{"formula": "ScZrPd2", "sg": "P4/mmm", "xc": "r2SCAN", "g(E_F) [per eV per atom]": 0.88}
{"formula": "Y3PdZn3Ge2", "sg": "P-62m", "xc": "r2SCAN", "g(E_F) [per eV per atom]": 0.36}
{"formula": "Bi3S4", "sg": "C2/m", "xc": "r2SCAN+rVV10", "g(E_F) [per eV per atom]": 0.29}
{"formula": "Ni3Zn", "sg": "C2/m", "xc": "r2SCAN", "g(E_F) [per eV per atom]": 0.89}
{"formula": "Ti4Ru3Rh", "sg": "Pmmm", "xc": "r2SCAN", "g(E_F) [per eV per atom]": 0.37}
{"formula": "BaZnBi2", "sg": "P4/nmm", "xc": "r2SCAN+rVV10", "g(E_F) [per eV per atom]": 0.15}
{"formula": "V5W4Fe", "sg": "P4/mmm", "xc": "r2SCAN", "g(E_F) [per eV per atom]": 0.55}
{"formula": "Ba2Y3Se6", "sg": "C2/m", "xc": "r2SCAN+rVV10", "g(E_F) [per eV per atom]": 0.27}